Computed values

| crystal | space group | system | functional | specific surface energy [J/m^2] |
|---|---|---|---|---|
| C₁₄H₁₂N₄S₂F₂ | No. 2 | (1-11) facet | r²SCAN+rVV10 | 0.16 |